DFT results

When AlMg2La3 (P4/mmm) is calculated with r2SCAN meta-GGA, the La 5d orbital occupancy per atom is 2.6, the centre of gravity of the occupied La 5d states with respect to the Fermi energy is -1.32 eV, the La 4f orbital occupancy per atom is 0.1, the centre of gravity of the occupied La 4f states with respect to the Fermi energy is -0.78 eV, the Al 3p orbital occupancy per atom is 2.0 and the centre of gravity of the occupied Al 3p states with respect to the Fermi energy is -1.50 eV.

We ran r2SCAN+rVV10 on Sn2Se3S (Pmn2_1) and found that its Sn 5s orbital occupancy per atom is 1.2, its barycentre of the filled part of the Sn 5s band referenced to the valence band edge E_v is -7.46 eV, its Sn 5p orbital occupancy per atom is 2.1, its Se 4p orbital occupancy per atom is 4.4, its barycentre of the filled part of the Se 4p band referenced to the valence band edge E_v is -1.93 eV and its S 3p orbital occupancy per atom is 4.6.

When Cs2RbCr2Br7 (I4/mmm) is calculated with r2SCAN+U+rVV10, the Br 4p orbital occupancy per atom is 5.6 and the centre of gravity of the occupied Br 4p states with respect to the Fermi energy is -3.32 eV.

When AuAsTe2 (P4/mmm) is calculated with r2SCAN+rVV10, the Au 5d orbital occupancy per atom is 9.6, the centre of gravity of the occupied Au 5d states with respect to the Fermi energy is -4.53 eV, the As 4s orbital occupancy per atom is 1.9, the centre of gravity of the occupied As 4s states with respect to the Fermi energy is -10.90 eV, the As 4p orbital occupancy per atom is 3.3 and the centre of gravity of the occupied As 4p states with respect to the Fermi energy is -3.73 eV.